Simulation summary

compound	symmetry	system	method	remark	result
SnCdAg₂S₂Se₂	Fmm2	point defect O_S, 1-in-8 replacement	DFT-r2SCAN	-	a-axis length 8.103 angstrom; lattice parameter b 8.377 angstrom; unit cell dimension c 12.05 angstrom; ⟨dNN⟩ (dopant site, 4-fold coordination) 2.249 angstrom; relative change in volume per atom -2.576 %
ZnCuRhHf	F4̄3m	(110)-oriented surface, thickness t = 4.4 Å	SOGGA	doubtful: it includes the strain energy of another functional's geometry	surface energy 1.85 J/m2
ZnRh₂Mg₂	P4/mbm	(100)-oriented surface, thickness t = 12.9 Å	DFT-r2SCAN	-	surface energy 1.74 J/m2
PtKRbTe₂	Imm2	-	DFT-r2SCAN	-	compression modulus 25 GPa
ZnSrOTe	Cmc2₁	-	DFT-PBEsol	-	atomic volume 23.1 Å^3/atom
SnGa₂In₉	Pmmm	neutral point defect V_Ga, 24-atom host supercell, chemical potentials taken from the elemental phases	DFT-HSE06	doubtful: it includes the strain energy of another functional's geometry	formation enthalpy 0.07 eV
Rh₃IrMg₄	R3̄m	-	optB88-vdW	-	DOS within ~0.2 eV of EF 0.722 states/eV per atom
Ca₆S₂OCl₆	P3̄1m	-	PBEsol+D3	-	harmonic mean of the directional hole effective masses 0.940 m0; Voigt–Reuss–Hill shear modulus 17.90 GPa; Young's modulus E in the Hill approximation 45.90 GPa; maximum phonon frequency at Γ (simulation cell) 321.8 cm-1; mixing energy relative to Ca₂SCl₂ and Ca₂OCl₂ in the P3̄m1 structure 35.37 meV per atom; Poisson's ratio (Voigt–Reuss–Hill average) 0.282
GaCoGe	Pnma	point defect Al_Co, 1-in-8 replacement	DFT-PBEsol	-	energy of substitution 1.13 eV
SnRuLi₂O₆	Pnn2	-	vdW-DF	-	DOS within ~0.4 eV of EF 0.361 states/eV per atom; spin polarization ratio near the Fermi energy 40.19 %
Al₃Cu₂Ca	P6/mmm	-	PET-OMAD-S (machine-learned potential)	-	atomic volume 16.7 Å^3/atom
thortveitite-type Sc2Ge2O7	C2/m	W substituting for Ge, 1 in 6	optB88-vdW	-	theoretical maximum bandgap in the neighbourhood of the Fermi energy 3.604 eV; theoretical energy gap between occupied and unoccupied states 0.393 eV